DFT results

MnGaGe in P4/nmm, Ti substituting for Mn, 25% Ti / TPSS / density of states within about 0.4 eV of the Fermi level 0.405 states/eV per atom / spin polarisation near the Fermi level 20.57 % / net spin moment of the cell 6.664 μB / largest spin moment on one atom 2.466 μB
Hf3ZrMo2N6 in R3, Pb substituting for Zr, 1 in 4 / r2SCAN / density of states within about 0.4 eV of the Fermi level 0.383 states/eV per atom